Computed values

| formula | space group | system | theory | remark | change in rigid work of separation per Zn atom relative to the pure crystal [eV] | σ_max of the rigid traction–separation curve (estimated at the r²SCAN peak position) [GPa] | relative shift of the maximum traction from the pure-crystal value, estimated at the opening of maximum traction in r2SCAN [%] |
|---|---|---|---|---|---|---|---|
| Ru | P63/mmc | cleavage through a sheet of Zn on Ru sites in the (0001) plane, 3.95 Zn per nm² or 1 per 4 primitive cells of the plane, neutral cell, cut between atomic planes 2.13 Å apart | PBEsol on rescaled r²SCAN geometries | not checked against measurements; may be of another magnetic state | -1.36 | 36.7 | -12.9 |